{"compound": "hexagonal boron nitride", "system": "V(B)-H(i) associate, at the measured lattice, charge 0, spin 1, about C2v symmetry, nucleus: B with 3 N at 1.40 to 1.45 Å, 1.4 Å from the atom with the most spin, mean of 2 alike, the lower in isotropic coupling's size of 2 such", "method": "DD-PBE0 on HSE06 geometries", "isotropic ¹¹B hyperfine coupling a [MHz]": -6.50, "axial ¹¹B hyperfine coupling b (A∥ = a + 2b) [MHz]": 3.47, "quadrupole coupling eQVzz/h of ¹¹B [MHz]": 3.50, "net spin on the atom (in its Voronoi cell) [electrons]": 0.004}